HSE06 on r2SCAN geometries predicts that a Ga atom (bonded to 4 O at 1.82 to 1.88 Å) in low-density amorphous InGaZnO4 (4.75 g/cm³) (melt-quench model no. 5, without defects) (remark: such values missed their lab check; a learned potential made the glass) has a gallium-71 quadrupolar coupling C_Q of 15.4 MHz.